Simulation summary

r²SCAN+rVV10 predicts that N2 adsorbed on the clean Ru(0001) surface (molecular adsorption, coverage 0.99 nm⁻²) has a shortest bond length between an N atom of the adsorbate and an Ru atom of the surface of 1.97 Å and a maximum adsorption-induced N–N bond length change of 0.019 Å.